Simulation summary

r2SCAN ΔSCF on r2SCAN+rVV10 geometries run on clean Si-Co-Si trilayer-terminated CoSi2(111), Cl atom (bonded to Si and Co of the surface) of reacted TaCl5 (split into Cl3Ta (on Co and Si), Cl (on Si) and Cl (on Co and Si)), areal coverage of 0.91 per square nanometer (remark: its lab check passed, but had no case like this; other products may be lower) finished: chlorine 2p3/2 electron binding energy below the Fermi level after calibration against a single experimental peak = 198.71 eV
PBEsol ΔSCF on r2SCAN+rVV10 geometries run on bare amorphous InGaZnO4, Cl atom (bonded to In, and to In of the surface) of intact adsorbed InCl3, coverage 0.86 per nm² (remark: its lab check passed, but had no case like this; one small patch, and a learned potential made the glass) finished: Cl 2p3/2 core-electron binding energy (CEBE) from the adsorbate-free substrate's vacuum level on a scale anchored to one measured line = 204.57 eV
PBEsol ΔSCF on r2SCAN+rVV10 geometries run on clean TiN(100), Cl atom (bonded to Ti of the surface) of the adsorbed product of the step MoO2Cl2 → MoO2Cl* + Cl*, areal coverage of 0.86 per square nanometer (remark: its lab check passed, but had no case like this; the product may have lower forms) finished: chlorine 2p3/2 electron binding energy below the Fermi level after calibration against a single experimental peak = 198.00 eV
r2SCAN ΔSCF on r2SCAN+rVV10 geometries run on clean (001) face of TiSi2 in the C54 structure, Cl atom (bonded to 2 Ti of the surface) of adsorbed atomic Cl, areal coverage of 0.64 per square nanometer (remark: its lab check passed, but had no case like this; the thin slab distorts; the surface is metastable, as it has a lower form; includes a rearrangement of the slab; a bond of the surface opens) finished: chlorine 2p3/2 electron binding energy below the Fermi level after calibration against a single experimental peak = 198.74 eV
RPBE ΔSCF on r2SCAN+rVV10 geometries run on clean RuAl(110), Cl atom (bonded to Al and 2 Ru of the surface) of reacted BCl3 (split into BCl2 (on Ru) and Cl (on Al and Ru)), areal coverage of 1.00 per square nanometer (remark: its lab check passed, but had no case like this; other products may be lower) finished: chlorine 2p3/2 electron binding energy below the Fermi level after calibration against a single experimental peak = 198.91 eV
PBEsol ΔSCF on r2SCAN+rVV10 geometries run on amorphous HfO2 with 6.7 OH per nm², Cl atom (bonded to Si, and to Hf of the surface) of intact adsorbed SiCl4, coverage 0.84 per nm² (remark: its lab check passed, but had no case like this; one small patch, and a learned potential made the glass; at best metastable, as a reacted form is lower) finished: Cl 2p3/2 core-electron binding energy (CEBE) from the adsorbate-free substrate's vacuum level on a scale anchored to one measured line = 203.12 eV
r2SCAN ΔSCF on r2SCAN+rVV10 geometries run on bare alpha-Al2O3 (0001), Cl atom (bonded to Si; one of 2 alike) of intact adsorbed SiHCl3, areal coverage of 0.73 per square nanometer (remark: its lab check passed, but had no case like this; at best metastable, as a reacted form is lower; a bond of the surface opens) finished: Cl 2p3/2 core-electron binding energy (CEBE) from the adsorbate-free substrate's vacuum level on a scale anchored to one measured line = 205.08 eV
r2SCAN ΔSCF on r2SCAN+rVV10 geometries run on α-cristobalite SiO2 (101) with silanol number α_OH = 4.9 nm⁻² (single silanols), Cl atom (in Cl3H3MoN2; bonded to Mo; accepting 2 H bonds from O) of the adsorbed product of the step O-MoCl4* + N2H4 → O-MoCl3(NHNH2)* + HCl (earlier: MoCl5 binds at O-H and loses Cl as HCl), areal coverage of 0.61 per square nanometer (remark: its lab check passed, but had no case like this; the product may have lower forms) finished: Cl 2p3/2 core-electron binding energy (CEBE) from the adsorbate-free substrate's vacuum level on a scale anchored to one measured line = 204.06 eV